Calculated properties

At the r2SCAN+rVV10 level, the etch step (*N)SiF3 + HF(g) + NH3(g) → *NH + NH3(g) + SiF4(g) (HF breaking the last Si-N back bond, with NH3 as the proton's relay; once the site has reacted with 2 HF) on β-Si3N4(0001) at surface densities of 6.0 F nm⁻² and 6.0 NH nm⁻² (in-plane cell area of 1.50 nm²) shows a zero-point correction to the activation barrier (from an intermediate) of -0.12 eV, a vibrational zero-point correction to the saddle-point energy relative to the infinitely separated reactants of 0.13 eV, an E_coads(with ZPE) − E_coads(without ZPE) for both molecules before reaction of 0.15 eV and a ZPE correction to the reaction energy (separated reactants → separated products) of 0.08 eV. According to r2SCAN+rVV10, the etch step (*O)2SiF2 + HF(g) + NH3(g) → (*O)SiF3 + *OH + NH3(g) (HF breaking the Si-O back bond, with NH3 as the proton's relay; once the site has reacted with 2 HF) on bare (0001) surface of α-quartz SiO2, capped by siloxane (Si–O–Si) bridges (in-plane cell area of 1.44 nm²) (remark: the saddle covers only a later part of the step) has a zero-point correction to the activation barrier (from the start of the path) of -0.11 eV and a vibrational zero-point correction to the saddle-point energy relative to the infinitely separated reactants of 0.14 eV.